First-principles data

With PET-MAD, in a cluster expansion on structures that the potential relaxed and DFT didn't, we obtain for defect chalcopyrite CdGa2Te4 (pair: Cd Ga) an order–disorder Tc (MLIP cluster expansion) of 800 K, a T for full site disorder (MLIP-based CE) of 910 K, a cluster-expansion antisite content at 1000 K based on a machine-learning force field of 64.7 % and an energy of ordering from the cluster expansion of a machine-learned force field of 24 meV per atom.
Calculations on the (210) surface of ZrPtZn (space group Pnma) with DFT (r2SCAN) (remark: on (210), with the saddle 0.74 eV below the gas) yield an activation barrier Ea for dissociative adsorption of H2O(g) calculated with the r2SCAN functional of 0.00 eV.